Computed values

rev-vdW-DF2 gives the band of the antisymmetric N-C stretch of CH3 bonded to N (3 modes per cell) at the reacting site after the step Ge-O-H* + Hf(NMe2)4 → Ge-O-Hf(NMe2)3* + HNMe2 (earlier: GeCl4 binds at O-H and loses Cl as HCl, then H2O replaces the grafted group's Cl with OH, releasing HCl (three times)) on hydroxylated (101) face of α-cristobalite SiO$_{2}$ with 4.9 OH nm⁻² present as single silanols (A$_{cell}$ = 1.6 nm²) (remark: the product may have lower forms) a mean bond distance of the stretching bonds of 1.458 Å.